When the Ne–La pair (neutral atoms, isolated) (lowest electronic state found, relative to the separated-atom limit) is calculated with scalar-relativistic PBE0 (remark: not checked against measurements), the potential energy of interaction with the atoms 0.2 Å apart is 9899.5 eV, the potential energy of interaction with the atoms 0.25 Å apart is 6088.2 eV, the potential energy of interaction with the atoms 0.3 Å apart is 4035.2 eV, the potential energy of interaction with the atoms 0.35 Å apart is 2795.2 eV, the potential energy of interaction with the atoms 0.4 Å apart is 1971.4 eV and the potential energy of interaction with the atoms 0.45 Å apart is 1420.1 eV.